Computed values

unsupported 6-cation-layer Hf0.5Zr0.5O2 (001) slab cleaved from the tetragonal P42/nmc phase, 3.6 x 3.6 x 5.2 Å reference cell for hkl, interleaved Hf and Zr planes, top and bottom surfaces each with 1 HCl adsorbed per 26 Å² cell by LDA on r2SCAN+rVV10 geometries (remark: not checked against measurements; the film left that phase as it relaxed, and what it became depends on the search; the bare film is only metastable) => adsorption energy per HCl relative to the bare film (negative if favorable) -2.312 eV